Simulation summary

* Ga3As2N (I-4m2): MACE-MPA-0 (machine-learned potential) (remark: doubtful: the cell and its end members may not have kept one structure) mixing enthalpy with respect to F$\bar{4}$3m GaN and F$\bar{4}$3m GaAs 230.1 meV per atom